1. gaseous VBr3, name: vanadium tribromide: ωB97X-D3(BJ) shortest V-Br distance (center to ligand) 2.292 Å, longest V-Br distance (center to ligand) 2.300 Å, smallest Br-V-Br angle 117 degrees, largest Br-V-Br angle 122 degrees